Simulation summary

With ωB97M-V/SMD//B3LYP-D4 with no outer waters, we obtain for the [Ru(C<sub>2</sub>H<sub>4</sub>NO<sub>2</sub>)(H<sub>2</sub>O)<sub>4</sub>]2+ cation in aqueous media (octahedral, doublet, ligand bound by 1 O on N and 1 carbonyl O, protonated at amide N; ligand, in any protonation state: acetohydroxamate) a Wiberg bond order from Ru to the ligand's O on N of 0.71, a Wiberg bond order from Ru to the ligand's carbonyl O of 0.43, a lowest Ru–H2O bond order (Wiberg) of 0.29 and a largest Wiberg index between ruthenium and any aqua ligand of 0.37.